DFT results

Cu3SbSe4 in I-42m, S substituting for Se, 1 in 16 by PET-MAD-S 1.6 (machine-learned potential) → substitution energy -0.2 eV
Mg2SnZn3S3Se3 in P31m, As at the Se position, 1-in-9 replacement by DFT-r2SCAN (remark: doubtful: it includes the strain energy of another functional's geometry) → substitution energy 1.3 eV
Zn2Sn3O8 in P63mc, Bi at the Zn position (6-fold site), 1-in-4 replacement by MACE-MPA-0 (machine-learned potential) → substitution energy 0.7 eV
Na3Sb in Cmcm, Bi at the Sb position, -1.2% biaxial strain in the (11-20) plane, 1/8 doping by DFT (LDA) (remark: doubtful: it includes the strain energy of another functional's geometry) → substitution energy 0.1 eV
LiRuN in P63mc, Mn at the Ru position, ε_biaxial = +1.6%, strain plane (0001) in the ordered-cell basis, doping level 1/8 by PET-OMat-S (machine-learned potential) → substitution energy -0.6 eV
MgCd2Se3 in P21, Sb substituting for Mg, 1 in 4 by DFT-PBEsol → substitution energy 3.7 eV
Ta2NbGe6 in C222, vanadium at the Ta position, 1-in-8 replacement by DFT-PBEsol (remark: doubtful: it includes the strain energy of another functional's geometry) → substitution energy 0.3 eV
Ga2Al3P4As in Cm, Pb substituting for Al (site 2 of 3), 1 in 9 by vdW-DF-C09 (remark: doubtful: it includes the strain energy of another functional's geometry) → substitution energy 2.6 eV